Relaxed structures from a DFT study of Ti on In's site next to interstitial O in In2O3 (Ia-3)

They can include metastable forms, forms that only their symmetry keeps from distorting, and reference structures, such as a clean host or a free molecule. Many lattices were held, and may come from another functional. Learned potentials proposed many of the starting structures, and made any amorphous part.

A supercell with the defect (31 In, 49 O and 1 Ti atoms, charge +2, net moment 1 μB), relaxed in r2SCAN:
81
Lattice="0 10.157 0 0 0 -10.157 -10.157 0 0" pbc="T T T"
In -2.555 7.315 -10.153
In -0.002 0.151 -10.011
In -7.405 7.85 -9.949
O -6.515 1.34 -9.191
O -3.637 3.743 -9.191
O -8.712 6.386 -9.153
O -1.403 8.85 -9.193
O -1.019 1.493 -8.77
O -9.181 3.626 -8.824
O -1.334 6.068 -8.813
O -4.105 6.512 -8.804
O -8.77 9.166 -8.828
O -3.743 0.975 -8.735
O -6.404 4.11 -8.733
O -5.96 8.776 -8.74
In -5.073 2.544 -7.96
In -10.153 7.618 -7.972
In -7.263 0.017 -7.606
In -2.219 0.016 -7.599
In -7.944 5.05 -7.606
In -2.877 5.084 -7.635
In -10.152 2.544 -7.247
In -5.058 7.603 -7.222
O -8.824 0.934 -6.502
O -1.342 4.121 -6.521
O -6.425 6.058 -6.49
O -3.74 9.189 -6.49
O -6.039 1.43 -6.416
O -4.109 3.66 -6.423
O -9.189 6.508 -6.409
O -0.964 8.732 -6.423
O -1.415 1.327 -6.017
O -8.724 3.728 -6.046
O -3.635 6.401 -6.02
O -6.534 8.832 -6.007
In -5.061 0.011 -5.078
In -7.601 2.197 -5.095
In -2.553 2.878 -5.094
In -10.155 5.048 -5.117
In -5.098 5.068 -5.082
In -7.636 7.288 -5.071
In -2.559 7.966 -5.099
In -0.003 10.13 -5.064
O -3.624 1.326 -4.095
O -6.527 3.749 -4.103
O -1.362 6.46 -4.107
O -8.821 8.723 -3.944
O -9.184 1.405 -3.752
O -0.97 3.665 -3.754
O -6.388 0.982 -3.664
O -3.746 4.118 -3.664
O -6.108 6.504 -3.723
O -4.101 8.728 -3.729
O -8.952 6.102 -3.621
O -1.295 9.023 -3.618
Ti -0.106 7.473 -3.029
In -5.064 2.551 -2.883
In -7.91 0.063 -2.584
In -2.207 5.04 -2.548
In -7.29 5.085 -2.534
In -2.86 10.135 -2.53
In -0.007 2.535 -2.215
In -5.089 7.615 -2.203
O -0.914 6.574 -1.514
O -9.765 8.834 -1.534
O -1.329 0.967 -1.414
O -4.108 1.421 -1.351
O -8.815 4.1 -1.437
O -3.676 6.067 -1.425
O -8.978 7.754 -1.415
O -6.547 9.153 -1.375
O -6.044 3.652 -1.346
O -8.728 1.293 -0.984
O -1.411 3.759 -0.977
O -6.434 6.39 -0.95
O -3.704 8.824 -0.966
In -5.09 0.035 -0.009
In -2.561 2.21 -0.015
In -7.6 2.885 -0.004
In -10.139 5.062 -0.004
In -5.036 5.053 -0.005

A supercell with the defect (31 In, 49 O and 1 Ti atoms, charge +2, net moment 1 μB), relaxed in HSE06:
81
Lattice="0 10.157 0 0 0 -10.157 -10.157 0 0" pbc="T T T"
In -2.558 7.313 -10.155
In -0.006 0.159 -10.004
In -7.397 7.854 -9.945
O -6.512 1.338 -9.183
O -3.636 3.747 -9.187
O -8.708 6.39 -9.154
O -1.404 8.85 -9.184
O -1.021 1.495 -8.769
O -9.17 3.624 -8.828
O -1.329 6.073 -8.828
O -4.097 6.512 -8.801
O -8.772 9.166 -8.832
O -3.741 0.984 -8.732
O -6.4 4.104 -8.733
O -5.963 8.778 -8.734
In -5.071 2.547 -7.956
In -10.152 7.618 -7.973
In -7.263 0.019 -7.602
In -2.22 0.016 -7.596
In -7.936 5.055 -7.611
In -2.873 5.085 -7.636
In -10.148 2.544 -7.25
In -5.058 7.601 -7.22
O -8.823 0.938 -6.498
O -1.337 4.116 -6.527
O -6.423 6.065 -6.485
O -3.743 9.185 -6.487
O -6.043 1.431 -6.416
O -4.1 3.662 -6.421
O -9.181 6.51 -6.41
O -0.967 8.734 -6.42
O -8.72 3.73 -6.059
O -1.409 1.326 -6.02
O -3.635 6.403 -6.025
O -6.538 8.835 -6.005
In -5.057 0.015 -5.08
In -7.598 2.203 -5.099
In -2.55 2.875 -5.096
In -10.151 5.042 -5.126
In -5.099 5.068 -5.083
In -7.641 7.294 -5.064
In -2.563 7.969 -5.101
In -0.002 10.128 -5.06
O -3.618 1.325 -4.089
O -6.526 3.752 -4.098
O -1.36 6.455 -4.123
O -8.834 8.729 -3.918
O -9.172 1.405 -3.754
O -0.976 3.667 -3.756
O -6.379 0.996 -3.672
O -3.748 4.112 -3.667
O -6.117 6.502 -3.72
O -4.102 8.73 -3.729
O -8.957 6.103 -3.622
O -1.3 9.01 -3.617
Ti -0.131 7.443 -3.037
In -5.059 2.555 -2.881
In -7.885 0.073 -2.594
In -2.214 5.031 -2.544
In -7.289 5.082 -2.531
In -2.862 10.134 -2.528
In -0.007 2.53 -2.22
In -5.088 7.614 -2.203
O -0.918 6.554 -1.541
O -9.839 8.765 -1.494
O -1.331 0.974 -1.411
O -8.812 4.085 -1.439
O -3.68 6.069 -1.422
O -8.968 7.805 -1.422
O -6.539 9.158 -1.369
O -4.103 1.422 -1.347
O -6.047 3.652 -1.344
O -8.728 1.273 -0.994
O -1.405 3.754 -0.983
O -6.432 6.395 -0.951
O -3.704 8.823 -0.97
In -5.085 0.037 -0.003
In -2.561 2.214 -0.013
In -7.596 2.877 -0.004
In -10.132 5.055 -0.007
In -5.037 5.055 -0.003

A supercell with the defect (31 In, 49 O and 1 Ti atoms, charge +2, net moment 1 μB), relaxed in PBEsol:
81
Lattice="0 10.157 0 0 0 -10.157 -10.157 0 0" pbc="T T T"
In -2.554 7.315 -10.151
In -0.007 0.142 -10.02
In -7.419 7.853 -9.963
O -6.512 1.339 -9.188
O -3.637 3.742 -9.188
O -1.403 8.847 -9.187
O -8.71 6.383 -9.147
O -1.019 1.49 -8.773
O -9.177 3.627 -8.822
O -1.332 6.069 -8.812
O -4.1 6.509 -8.805
O -8.774 9.164 -8.828
O -3.741 0.976 -8.739
O -6.403 4.106 -8.734
O -5.965 8.773 -8.747
In -5.071 2.541 -7.959
In -10.15 7.618 -7.972
In -7.263 0.013 -7.608
In -2.217 0.014 -7.599
In -7.944 5.049 -7.603
In -2.875 5.084 -7.633
In -10.15 2.543 -7.245
In -5.058 7.602 -7.224
O -8.822 0.934 -6.498
O -1.341 4.119 -6.517
O -6.424 6.058 -6.487
O -3.74 9.186 -6.487
O -6.041 1.426 -6.417
O -4.105 3.662 -6.424
O -9.185 6.505 -6.408
O -0.966 8.733 -6.423
O -1.412 1.329 -6.021
O -8.725 3.728 -6.045
O -3.635 6.401 -6.022
O -6.529 8.829 -6.014
In -5.061 0.01 -5.078
In -7.602 2.194 -5.094
In -2.552 2.878 -5.094
In -5.098 5.066 -5.082
In 0.001 5.054 -5.112
In -7.635 7.287 -5.072
In -2.556 7.964 -5.096
In -0.005 10.129 -5.065
O -3.627 1.327 -4.093
O -6.525 3.746 -4.099
O -1.362 6.463 -4.09
O -8.821 8.722 -3.951
O -9.185 1.404 -3.751
O -0.973 3.668 -3.753
O -6.393 0.982 -3.664
O -3.745 4.115 -3.666
O -6.107 6.502 -3.725
O -4.1 8.731 -3.729
O -8.951 6.111 -3.617
O -1.293 9.025 -3.62
Ti -0.092 7.492 -3.02
In -5.066 2.55 -2.883
In -7.922 0.057 -2.582
In -2.205 5.044 -2.552
In -7.29 5.088 -2.535
In -2.86 10.134 -2.532
In -0.007 2.537 -2.214
In -5.09 7.619 -2.205
O -9.749 8.865 -1.561
O -0.924 6.581 -1.504
O -1.331 0.973 -1.414
O -4.107 1.417 -1.352
O -8.816 4.103 -1.434
O -3.674 6.07 -1.424
O -9.013 7.732 -1.409
O -6.55 9.15 -1.376
O -6.046 3.656 -1.346
O -8.73 1.3 -0.984
O -1.409 3.761 -0.982
O -6.428 6.391 -0.955
O -3.705 8.823 -0.97
In -5.091 0.033 -0.011
In -2.56 2.21 -0.017
In -7.6 2.885 -0.004
In -10.138 5.063 -0.001
In -5.036 5.052 -0.003

A supercell with the defect (31 In, 49 O and 1 Ti atoms, charge +2, net moment 1 μB), relaxed in RPBE:
81
Lattice="0 10.157 0 0 0 -10.157 -10.157 0 0" pbc="T T T"
In -2.551 7.318 -10.155
In -10.149 0.153 -10.007
In -7.407 7.853 -9.949
O -6.525 1.337 -9.192
O -3.625 3.747 -9.194
O -8.703 6.378 -9.152
O -1.407 8.857 -9.194
O -1.02 1.507 -8.775
O -9.183 3.615 -8.829
O -1.329 6.067 -8.802
O -4.106 6.522 -8.813
O -8.769 9.165 -8.813
O -3.747 0.972 -8.731
O -6.397 4.115 -8.727
O -5.947 8.776 -8.744
In -5.072 2.543 -7.964
In -10.15 7.618 -7.974
In -7.258 0.016 -7.603
In -2.216 0.014 -7.601
In -7.948 5.046 -7.603
In -2.877 5.086 -7.636
In -10.15 2.543 -7.241
In -5.055 7.601 -7.22
O -8.831 0.927 -6.509
O -1.337 4.124 -6.53
O -6.422 6.056 -6.501
O -3.743 9.189 -6.498
O -6.034 1.439 -6.41
O -4.112 3.653 -6.421
O -9.193 6.514 -6.404
O -0.962 8.72 -6.418
O -1.423 1.321 -6.015
O -8.715 3.731 -6.039
O -3.624 6.391 -6.017
O -6.54 8.838 -6.005
In -5.058 0.011 -5.077
In -7.603 2.188 -5.092
In -2.554 2.879 -5.098
In -5.103 5.066 -5.084
In -0.001 5.052 -5.113
In -7.639 7.287 -5.075
In -2.557 7.963 -5.097
In -0.005 10.126 -5.063
O -3.613 1.321 -4.097
O -6.54 3.751 -4.104
O -1.375 6.456 -4.094
O -8.816 8.723 -3.955
O -9.189 1.411 -3.756
O -0.972 3.653 -3.76
O -6.387 0.972 -3.65
O -3.755 4.12 -3.66
O -6.105 6.513 -3.733
O -4.105 8.719 -3.736
O -8.957 6.101 -3.609
O -1.29 9.027 -3.608
Ti -0.097 7.487 -3.017
In -5.067 2.549 -2.888
In -7.924 0.049 -2.58
In -2.209 5.041 -2.556
In -7.293 5.09 -2.538
In -2.855 10.133 -2.532
In -0.008 2.535 -2.214
In -5.093 7.621 -2.204
O -0.931 6.586 -1.496
O -9.752 8.859 -1.543
O -1.32 0.965 -1.42
O -4.109 1.428 -1.351
O -8.824 4.106 -1.447
O -3.683 6.069 -1.438
O -8.993 7.723 -1.403
O -6.541 9.152 -1.379
O -6.042 3.646 -1.344
O -8.713 1.296 -0.98
O -1.422 3.765 -0.979
O -6.44 6.384 -0.952
O -3.694 8.83 -0.968
In -5.092 0.038 -0.016
In -2.56 2.207 -0.021
In -7.599 2.891 -0.007
In -10.141 5.064 -0.004
In -5.032 5.052 -0.009
